{"formula": "La2Rh6GeB", "sg": "Pmmn", "xc": "r2SCAN", "mean Bader basin volume (La) [Å³]": 19.6, "mean Bader basin volume (Rh) [Å³]": 18.7, "mean Bader basin volume (Ge) [Å³]": 13.8, "mean Bader basin volume (B) [Å³]": 6.5}
{"formula": "monoclinic Cs2Ru(NO)Cl5·2H2O", "sg": "No. 14", "xc": "r2SCAN", "calculated least direct gap [eV]": 2.27}
{"formula": "orthorhombic Cs5Au2HCl", "sg": "No. 63", "xc": "r2SCAN+rVV10", "electrons per atom (filled shells, Cs 5p)": 6.0, "band centre from the Fermi level (filled shells, Cs 5p) [eV]": -10.99, "electrons per atom (filled shells, Au 5d)": 9.9, "band centre from the Fermi level (filled shells, Au 5d) [eV]": -4.48, "electrons per atom (filled shells, H 1s)": 1.6, "band centre from the Fermi level (filled shells, H 1s) [eV]": -3.04}
{"formula": "monoclinic Ca2AlWO6", "sg": "No. 14", "xc": "r2SCAN+U", "mean Bader charge (Ca) [e]": 1.60, "mean Bader charge (Al) [e]": 2.60, "mean Bader charge (W) [e]": 2.84, "mean Bader charge (O) [e]": -1.44}
{"formula": "monoclinic HgPuCl6", "sg": "No. 12", "xc": "r2SCAN+rVV10", "magnetisation [T]": 0.21}
{"formula": "rhombohedral K2TlScBr6", "sg": "No. 146", "xc": "r2SCAN+rVV10", "nearest neighbours (Sc–Br) [Å]": 2.65, "nearest neighbours (Tl–Br) [Å]": 3.16, "nearest neighbours (K–Br) [Å]": 3.22}
{"formula": "monoclinic SrZnAl", "sg": "No. 12", "xc": "r2SCAN", "states at the Fermi level per eV per atom of its element (Sr 4d)": 0.64, "states at the Fermi level per eV per atom of its element (Zn 3d)": 0.009, "states at the Fermi level per eV per atom of its element (Al 3p)": 0.66}
{"formula": "orthorhombic TiNbAuZn", "sg": "No. 47", "xc": "r2SCAN", "daylight through a 10 nm film [%]": 29, "width of hyperbolic range [eV]": 0.00, "mean interband ε2 from 800 to 2500 nm": 42}
{"formula": "cubic ScMgNi4", "sg": "No. 216", "xc": "r2SCAN", "electrons per atom (filled shells, Sc 3d)": 2.1, "band centre from the Fermi level (filled shells, Sc 3d) [eV]": -2.26, "electrons per atom (filled shells, Ni 3d)": 8.9, "band centre from the Fermi level (filled shells, Ni 3d) [eV]": -1.94}
{"formula": "Sc3PtC", "sg": "Pm-3m", "xc": "r2SCAN", "interband ε2 (3 eV)": 16, "interband ε2 (5 eV)": 7.5}
{"formula": "orthorhombic Zr2AlSi", "sg": "No. 59", "xc": "r2SCAN", "colour CIELAB (L*)": 75, "colour CIELAB (a*)": -1, "colour CIELAB (b*)": 3, "colour CIELAB (C*)": 3}
{"formula": "orthorhombic Pd2RhGe", "sg": "No. 69", "xc": "r2SCAN", "interband ε2 (0.5 eV)": 67, "interband ε2 (0.75 eV)": 40, "interband ε2 (1 eV)": 37, "interband ε2 (1.25 eV)": 36, "interband ε2 (1.5 eV)": 35, "interband ε2 (2 eV)": 27}